First-principles data

indium monosulfide (C2/m) (biaxially strained by +1% in the (010) plane) was studied in GW (G0W0 from PBE), where its calculated energy gap equals 1.25 eV. When unstrained InS (β, orthorhombic, Pnnm) is measured, the band gap is 2.07 eV (indirect).